Calculated properties

Compound, Space group, Functional, Result
(111)-oriented γ′-Fe4N surface, -, r²SCAN, surface energy per unit area 2.11 J/m2
rhombohedral MgSb3O6, R-3, r2SCAN+rVV10, ΔR between polarizations at 633 nm 1 points
Ba(IO3)2, C2/c, r2SCANh, electronic dielectric constant 3.13; minimum optical phonon frequency at q = 0 48 1/cm; top of the phonon spectrum at Γ with the LO–TO correction applied 844 1/cm
rhombohedral Si2BAs, R3m, r²SCAN, rigidity modulus 86 GPa; Young's modulus E 203 GPa
(10-11)-oriented rhombohedral Ba3Ta2O8 surface, R-3m, r²SCAN, surface energy per unit area 0.63 J/m2
RbNaO, P4/nmm, r²SCAN, vdW-corrected r2SCAN phonon thermal conductivity κ_ph in the direction of best heat conduction at 300 K 2.39 W/m-K
tetragonal HoBi(AsO4)2, I-4m2, HSE06, formation energy from the elements -1.90 eV per atom
(10-12)-oriented hexagonal Dy surface, P6_3/mmc, r2SCAN+rVV10, surface energy per unit area 1.26 J/m2